First-principles data

Q: What does r²SCAN give for Mn2 S4 Sr1 (space group Fdd2, #43)?
A: The average phonon frequency is 200 cm^-1, the Debye temperature from the mean lattice vibrational frequency is 384 K, the largest gap in the vibrational density of states (VDOS) is 14 cm^-1, the zero-point energy correction is 37.2 meV atom⁻¹ and the specific heat cv at 298 K is 0.489 kJ/(kg K).

Task: estimate the r²SCAN+rVV10 result for SiS2-type beryllium chloride.
Answer: Be phonon band center 504 cm^-1 and Cl phonon band center 190 cm^-1

Q: What does r²SCAN+rVV10 give for Se1 Sr6 Te5 (space group C2/m, #12)?
A: The Sr phonon band center is 108 cm^-1, the Te phonon band center is 92 cm^-1 and the Se phonon band center is 109 cm^-1.

Task: estimate the r²SCAN+rVV10 result for Cd1 Cu2 Ge1 Se2 Te2 (space group Fmm2, #42).
Answer: average phonon frequency 132 cm^-1, Debye temperature from the mean lattice vibrational frequency 254 K, largest gap in the vibrational density of states (VDOS) 33 cm^-1, zero-point energy correction 24.6 meV atom⁻¹ and specific heat cv at 298 K 0.264 kJ/(kg K)

Task: estimate the r²SCAN+U result for MnH2P2O7 (space group C2/c).
Answer: Mn phonon band center 183 cm^-1, H phonon band center 1598 cm^-1, P phonon band center 638 cm^-1 and O phonon band center 515 cm^-1

Q: What does r²SCAN+U give for Ba2SmMoO6 (space group P-1)?
A: The Ba phonon band center is 92 cm^-1, the Sm phonon band center is 151 cm^-1, the Mo phonon band center is 252 cm^-1 and the O phonon band center is 352 cm^-1.

Task: estimate the r²SCAN result for Sr2PtAlO6 (space group P-1).
Answer: Sr phonon band center 135 cm^-1, Pt phonon band center 211 cm^-1, Al phonon band center 356 cm^-1 and O phonon band center 407 cm^-1

Task: estimate the r²SCAN+U result for Cs2CoF6 (cesium hexafluorocobaltate(IV)) (space group Fm-3m, #225).
Answer: Cs phonon band center 62 cm^-1, Co phonon band center 380 cm^-1 and F phonon band center 301 cm^-1